{"compound": "cubic As1 B1", "space_group": "F-43m", "system": "extrinsic Frank partial, Burgers vector 1/3⟨111⟩, line along ⟨110⟩, fault plane (111), core structure: 5/7 ring, with every atom fourfold, dipole array with cores 17 Å apart", "method": "dielectric-dependent r²SCAN hybrid on r²SCAN geometries", "remark": "the same calculation in r2SCAN missed its lab check; the cell has little or no gap, so it may not be converged; an electronic state is unsure", "core energy relative to the lowest-energy core structure in r2SCAN, average of the As and B cores [eV/Å]": 0.043}
{"compound": "ZnSe", "space_group": "F-43m", "system": "perfect screw dislocation, Burgers vector 1/2⟨110⟩, line along ⟨110⟩, core structure: shuffle set, in the middle of a six-membered ring, dipole array with cores 20 Å apart", "method": "dielectric-dependent r²SCAN hybrid on r²SCAN geometries", "remark": "the same calculation in r2SCAN missed its lab check", "excess core energy per unit length over the most stable r2SCAN core structure [eV/Å]": 0.000}